Si dangling bond back-bonded to two Si and one O near the HfO2/Si(001) interface, 0.6 Å into the Si from interface 2, the lower (001) face of Si against HfO2, total charge 0, reaction: Si-H → bare Si + H on a nearby anion; r2SCAN (remark: one path at one site in one model; an end point may not be fully relaxed; the same calculation in HSE06 missed its lab check); activation barrier in the forward direction 1.56 eV; reverse barrier 0.17 eV; reaction energy (negative = exothermic) 1.40 eV
O vacancy near the o-Hf0.5Zr0.5O2(100)/a-Al2O3 interface, 5.1 Å into the amorphous Al2O3 from interface 1, total charge +1, reaction: H in the O vacancy → the vacancy + H on a nearby anion; r2SCAN (remark: one path at one site in one model; an end point may not be fully relaxed; not checked against measurements); activation barrier in the forward direction 3.05 eV; reverse barrier 0.31 eV; reaction energy (negative = exothermic) 2.74 eV
near-interface Si dangling bond with two O and one Si back-bonds at SiO2 on Si(111), 1.4 Å into the amorphous SiO2 from interface 1, total charge 0, reaction: Si-H + HF → Si-F + H2; r2SCAN (remark: one path at one site in one model; not checked against measurements); activation barrier in the forward direction 0.98 eV
unsaturated bond on a Ga atom bonded to three As atoms, close to the interface of HfO2 on GaAs(110), 1.0 Å into the GaAs from interface 1, the upper (110) face of GaAs against HfO2, total charge +1, reaction: Ga-H + H in a bond of the channel → bare Ga + H2; HISS (remark: one path at one site in one model; the bonds that change differ from those named; not checked against measurements); activation barrier in the forward direction 0.74 eV; reverse barrier 0.91 eV; reaction energy (negative = exothermic) -0.17 eV
HfO2/SiO2 on Si(110), Si dangling bond (backed by three Si, a centre of the Pb family) near the interface, 0.8 Å into the Si from interface 4, the lower (110) face of Si against SiO2, total charge 0, reaction: Si• + H2 → Si-H + H; LC-ωPBE (remark: one path at one site in one model; the released atom ends up bonded, not free; the same calculation in HSE06 missed its lab check); activation barrier in the forward direction 0.93 eV; reverse barrier 1.03 eV; reaction energy (negative = exothermic) -0.10 eV
unsaturated bond on a Ga atom bonded to three N atoms, close to the interface of SiO2 on the polar faces of Al0.25Ga0.75N, 0.6 Å into the Al0.25Ga0.75N from interface 1, the metal face, (0001), of Al0.25Ga0.75N against SiO2, total charge 0, reaction: among the atoms of Ga• + H2S, a step that breaks Ga-O and S-H and forms Al-S, Ga-O and O-H; r²SCAN+rVV10 (remark: one path at one site in one model; a more direct path may be much lower; not checked against measurements); activation barrier in the forward direction 1.07 eV; reverse barrier 1.23 eV
unsaturated bond on a Ga atom bonded to three As atoms, close to the interface of Al2O3 on In0.5Ga0.5As(110), 1.2 Å into the In0.5Ga0.5As from interface 1, the upper (110) face of In0.5Ga0.5As against Al2O3, total charge 0, reaction: Ga-H → bare Ga + H in a nearby bond; HSE06 (remark: one path at one site in one model; the bonds that change differ from those named; an end point may not be fully relaxed; not checked against measurements); activation barrier in the forward direction 1.54 eV; reverse barrier 0.48 eV; reaction energy (negative = exothermic) 1.06 eV
a Si dangling bond (backed by three N) near the interface of Si3N4 on the polar faces of Al0.25Ga0.75N, 5.1 Å into the amorphous Si3N4 from interface 2, the N face, (000-1), of Al0.25Ga0.75N against Si3N4, total charge 0, reaction: among the atoms of Si-H + NH3, a step that breaks Si-H, Si-H and N-H and forms Si-H, Si-H and H-N; HSE06 (remark: one path at one site in one model; a more direct path may be much lower; not checked against measurements); activation barrier in the forward direction 1.87 eV; reverse barrier 1.87 eV
a Si dangling bond (backed by two Si and one Ge) near the interface of HfO2/SiO2 on Si0.75Ge0.25(001) strained to Si, 0.4 Å into the Si0.75Ge0.25 from interface 1, the upper (001) face of Si0.75Ge0.25 against SiO2, total charge 0, reaction: Si-H + H2O → Si-OH + H2; RPBE (remark: one path at one site in one model; more than one step, with one saddle converged; not checked against measurements); activation barrier in the forward direction 2.71 eV
an O vacancy near the interface of nitrided SiO2 on the polar faces of 4H-SiC, 2.1 Å into the amorphous SiO2 from interface 1, the Si face, (0001), of 4H-SiC against nitrided SiO2, total charge 0, reaction: Si-Si + H2O → Si-OH + H-Si; RPBE (remark: one path at one site in one model; not checked against measurements); activation barrier in the forward direction 0.78 eV; reverse barrier 2.27 eV; reaction energy (negative = exothermic) -1.49 eV
an In dangling bond (backed by two As and two O) near the interface of Al2O3 on In-terminated InAs(001), 1.0 Å into the InAs from interface 1, the upper cation-terminated (001) face of InAs against Al2O3, total charge 0, reaction: In• + HF → In-F + H; LC-ωPBE (remark: one path at one site in one model; the released atom ends up bonded, not free; an end point may not be fully relaxed; may include a change elsewhere in the stack; the path dips below its start; the reactants have a lower arrangement; a carrier stays in the bands, so the reacting atoms have another charge; not checked against measurements); activation barrier in the forward direction 0.47 eV; reaction energy (negative = exothermic) -0.01 eV
O vacancy near the interface of SiO2 on Si0.5Ge0.5(001) strained to Si, 5.7 Å into the amorphous SiO2 from interface 1, total charge 0, reaction: Si-Si + HF → Si-F + H-Si; RPBE (remark: one path at one site in one model; the reactants have a lower arrangement; not checked against measurements); activation barrier in the forward direction 1.30 eV; reaction energy (negative = exothermic) -1.73 eV
oxygen vacancy near the Al2O3/Al0.25Ga0.75N(0001) interface, 1.7 Å into the amorphous Al2O3 from interface 2, the N face, (000-1), of Al0.25Ga0.75N against Al2O3, total charge +1, reaction: H in the O vacancy → the vacancy + H on a nearby anion; HSE06 (remark: one path at one site in one model; a higher saddle may be missing; not checked against measurements); activation barrier in the forward direction 3.13 eV
non-defective Ga-O bond near the Al2SiO5-on-GaN(0001) interface, 0.1 Å into the amorphous Al2SiO5 from interface 1, the Ga face, (0001), of GaN against Al2SiO5, total charge 0, reaction: Ga-O + H2 → Ga-H + H-O; r²SCAN+rVV10 (remark: one path at one site in one model; not checked against measurements); activation barrier in the forward direction 1.22 eV
As atom with a dangling bond and two back bonds to Ga near the boundary between Al2O3 and As-terminated (001) GaAs, 0.7 Å into the GaAs from interface 1, the upper As-terminated (001) face of GaAs against Al2O3, total charge 0, reaction: among the atoms of As-H + HF, a step that breaks As-H and F-H and forms As-As and H-H; r²SCAN+rVV10 (remark: one path at one site in one model; a more direct path may be much lower; the start was held apart, and is no minimum; a doubtful saddle; no saddle lies above both ends; not checked against measurements); activation barrier in the forward direction 0.00 eV
oxygen vacancy near the a-Al2O3/a-SiO2 interface, 6.1 Å into the amorphous SiO2 from interface 1, total charge 0, reaction: among the atoms of Si-Si + HF, a step that breaks F-H and forms Si-H and Si-F; r²SCAN+rVV10 (remark: one path at one site in one model; a more direct path may be much lower; may include a change elsewhere in the stack; the reactants have a lower arrangement; not checked against measurements); activation barrier in the forward direction 0.06 eV
O vacancy near the o-Hf0.5Zr0.5O2(100)/a-SiO2 interface, 1.8 Å into the orthorhombic Hf0.5Zr0.5O2 from interface 1, total charge +2, reaction: H in the O vacancy + H on a nearby anion → the vacancy + H2; HSE06 (remark: one path at one site in one model; may include a change elsewhere in the stack; the reactants have a lower arrangement; not checked against measurements); activation barrier in the forward direction 0.34 eV
a regular Hf-O bond near the interface of HfO2 on Ge(001), 1.8 Å into the amorphous HfO2 from interface 1, the upper (001) face of Ge against HfO2, total charge 0, reaction: among the atoms of Hf-O + HF, a step that breaks O-Hf, O-Hf, O-Hf, O-Hf, Hf-O and O-H and forms O-Hf and O-H; r2SCAN (remark: one path at one site in one model; a more direct path may be much lower; not checked against measurements); activation barrier in the forward direction 1.85 eV; reverse barrier 2.41 eV
nitrogen vacancy near the HfO2/GaN(0001) interface, 0.9 Å into the GaN from interface 2, the N face, (000-1), of GaN against HfO2, total charge +2, reaction: H in the N vacancy → the vacancy + H on a nearby anion; HSE06 (remark: one path at one site in one model; not checked against measurements); activation barrier in the forward direction 2.05 eV
an N dangling bond (backed by two Si) near the interface of Si3N4 on the polar faces of GaN, 3.3 Å into the amorphous Si3N4 from interface 1, the Ga face, (0001), of GaN against Si3N4, total charge 0, reaction: N• + H2 → N-H + H; r2SCAN (remark: one path at one site in one model; not checked against measurements); activation barrier in the forward direction 0.20 eV; reverse barrier 0.69 eV; reaction energy (negative = exothermic) -0.49 eV
twofold-coordinated O with a dangling bond (bonded to two Al) near the a-Al2O3/monolayer-MoS2 interface, 2.1 Å into the amorphous Al2O3 from interface 2, total charge 0, reaction: O-H → bare O + H on a nearby anion; r²SCAN+rVV10 (remark: one path at one site in one model; not checked against measurements); activation barrier in the forward direction 1.42 eV; reverse barrier 0.46 eV; reaction energy (negative = exothermic) 0.96 eV
Si₂Ge-back-bonded Ge dangling bond near the interface of SiO2 with strain-free Si0.25Ge0.75(001), 1.4 Å into the Si0.25Ge0.75 from interface 1, total charge 0, reaction: Ge• + NH3 → Ge-NH2 + H; LC-ωPBE (remark: one path at one site in one model; the bonds that change differ from those named; the released atom ends up bonded, not free; an end point may not be fully relaxed; the path dips below its start; not checked against measurements); activation barrier in the forward direction 1.58 eV
Ge3≡Ge• dangling bond near the GeO2/Ge(001) interface, 0.9 Å into the Ge from interface 1, total charge 0, reaction: Ge-Cl + H2O → Ge-OH + HCl; HISS (remark: one path at one site in one model; not checked against measurements); activation barrier in the forward direction 1.01 eV
a Si dangling bond (backed by one Ge, one O and one Si) near the interface of HfO2/SiO2 on Si0.5Ge0.5(001) strained to Si, 0.4 Å into the Si0.5Ge0.5 from interface 4, the lower (001) face of Si0.5Ge0.5 against SiO2, total charge 0, reaction: among the atoms of Si• + HF, a step that breaks Hf-F and forms Si-F; RPBE (remark: one path at one site in one model; a more direct path may be much lower; the reactants have a lower arrangement; not checked against measurements); activation barrier in the forward direction 1.35 eV
single O vacancy in the near-interface region of an amorphous Al2O3/(-201)-oriented β-Ga2O3 structure, 0.7 Å into the amorphous Al2O3 from interface 2, total charge +2, reaction: H in the O vacancy + H on a nearby anion → the vacancy + H2; HSE06 (remark: one path at one site in one model; the reactants have a lower arrangement; not checked against measurements); activation barrier in the forward direction 0.57 eV; reaction energy (negative = exothermic) 0.43 eV
V_O near the SiO2/GaN interface on the polar faces of GaN, 6.1 Å into the amorphous SiO2 from interface 1, the Ga face, (0001), of GaN against SiO2, total charge 0, reaction: Si-Si + HF → Si-F + H-Si; HISS (remark: one path at one site in one model; may include a change elsewhere in the stack; not checked against measurements); activation barrier in the forward direction 1.16 eV; reverse barrier 4.32 eV; reaction energy (negative = exothermic) -3.16 eV
near-interface O dangling bond (one Si back-bond) for SiO2 on Si0.75Ge0.25(110) biaxially strained to the Si lattice constant, 5.7 Å into the amorphous SiO2 from interface 1, total charge 0, reaction: O-H + H′2 → O-H′ + HH′; HSE06 (remark: one path at one site in one model; this method missed its lab check); activation barrier in the forward direction 2.80 eV; reverse barrier 2.80 eV; reaction energy (negative = exothermic) 0.00 eV
V_O near the a-SiO2/1L-MoS2 interface, 8.0 Å into the amorphous SiO2 from interface 1, total charge 0, reaction: Si-Si + H2O → Si-OH + H-Si; HSE06+D3(BJ) (remark: one path at one site in one model; may include a change elsewhere in the stack; not checked against measurements); activation barrier in the forward direction 0.92 eV; reverse barrier 2.96 eV; reaction energy (negative = exothermic) -2.04 eV
regular silicon-oxygen bond near the interface of amorphous HfO2 on amorphous SiO2, 1.3 Å into the amorphous SiO2 from interface 1, total charge 0, reaction: among the atoms of Si-O + NH3, a step that breaks Hf-O, Hf-O, Si-O, Si-N and N-H and forms Si-N and O-H; HISS (remark: one path at one site in one model; a more direct path may be much lower; may include a change elsewhere in the stack; not checked against measurements); activation barrier in the forward direction 1.56 eV; reverse barrier 1.20 eV